[DFT-r2SCAN] magnesium hexafluorostannate [No. 148]: magnetic moment = 0.00 μB/atom
[DFT-r2SCAN] CuGe2N3 [Cmc21], (310) surface: surface energy = 1.43 J/m2
[r²SCAN+U] NaLa2SbO6 [P21/c], (111) surface: surface energy = 1.12 J/m2
[DFT-HSE06] PbBi2O4 [No. 1]: calculated band gap = 2.52 eV
[DFT-r2SCAN] ScTi3N2 [No. 194]: volume = 12.9 Å³/atom
[DFT-r2SCAN] Ce2Gd4NiO12 [No. 2], (10-2) slab, on: anion: adsorption energy of H on an anion = -2.15 eV
[DFT-r2SCAN] Hf2GeSi [No. 51], (001) slab: work function = 4.52 eV
[DFT-r2SCAN] CsZr2N3 [No. 194]: magnetic moment = 0.00 μB/atom